Calculated properties

Compound  Symmetry  System  Functional  Remark  Computed gap between the highest occupied and lowest unoccupied levels [eV]
Al3AsSb2  P-4m2, #115  neutral Sb vacancy defect (site 1 of 3), supercell size: 24 atoms  PBE  -  0.000
Sn4Ge4Se7Te  Pm, #6  neutral Sn vacancy defect (site 4 of 4), supercell size: 32 atoms  SCAN  -  0.000
Ga3InTe2Se2  P3m1, #156  Ga-site Pb (site 2 of 3), 1 out of 12  PBE+D3(BJ)  doubtful: the moment doesn't fit the electron count, so bands are partly filled on this k-mesh  0.000
PbLi2GeSe4  I-4, #82  Pb-site Sn, 1 out of 4  PBE  -  0.361
cinnabar (HgS)  P3_221, #154  Hg-site Al, 16.7% Al-doped  rev-vdW-DF2  -  0.000
Mo2Se3Te  P-3m1, #164  neutral Mo vacancy defect (next to 6 Se), supercell size: 36 atoms  PBE+D3(BJ)  doubtful: the moment doesn't fit the electron count, so bands are partly filled on this k-mesh  0.000
Ge5Si3  Cm  neutral Ge-on-Si antisite (site 1 of 6), 32-atom cell  GFN1-xTB (tight binding)  -  0.018
Cd2AsCl  P3m1, #156  (0001) biaxial strain ε∥ = -1.2%, ordered-cell indexing  HSE06  doubtful: the step to a band edge, which was taken from another method's bands, may not hold here  0.000
Cd4SSeTe2  R3m, #160  neutral interstitial Cd, supercell size: 32 atoms  PBEsol  -  0.000
shandite-type SnInCo3S2  -  Sn-site Sb, 1 out of 4  LDA  doubtful: the moment doesn't fit the electron count, so bands are partly filled on this k-mesh  0.000
Ge3Si  Imm2, #44  neutral Si-on-Ge antisite (next to 2 Ge and 2 Si), supercell size: 32 atoms  PBE  -  0.110
Mo2S3Te  P3m1  neutral S vacancy (site 3 of 3), 24-atom cell  LDA  -  0.000
BiSb3Se3Te3  P1, #1  -  HSE06@PBE  -  0.134
RbSn2AsBr2  P-6m2  -  LDA  -  0.134
SiGe  Imm2, #44  neutral Si vacancy defect (site 4 of 5), supercell size: 30 atoms  PBEsol  -  0.000
TaNbP2  Cm  Mo substituting for Nb (site 1 of 2), 25% Mo  LDA  -  0.000